r²SCAN gives orthorhombic RhPtSb (rhodium platinum antimonide) (No. 62) a ρ_calc of 13.55 g/cm3, an energy relative to the most stable decomposition products of 61 meV/atom, an E_coh of 4.86 eV/atom and a DOS(EF) of 0.27 per eV per atom.
r2SCAN+U+rVV10 predicts that triclinic Ca6MnNaO32W8 (No. 1) has an enthalpy of formation of -2.6 eV/atom.
r²SCAN gives rhombohedral BaBeO2 (barium beryllium oxide) (No. 167) an enthalpy of formation of -2.9 eV/atom.
r²SCAN predicts that a (1 1 1) slab of cubic NbOsBe2 intermetallic (No. 225) has a γ_surf of 2.0 J/m².
GGA-PBEsol predicts that rhombohedral Ti2GaSnC (titanium gallium tin carbide) (No. 160) (compare: mixture) has a GGA-PBEsol bandgap Eg of 0.00 eV.
r2SCAN+rVV10 gives trigonal Co2Al3Te8 (cobalt aluminum telluride) (No. 164) a calculated energy band gap of 0.0 eV.
HSE gives BiTa6O10(AsO4)5 (P1) a calculated fundamental gap including spin–orbit effects of 3.15 eV.
r²SCAN predicts that a (0 0 1) slab of orthorhombic Pr13In4As10 (praseodymium indium arsenide) (No. 71) has a r2SCAN molecular adsorption energy of H2 of -0.09 eV.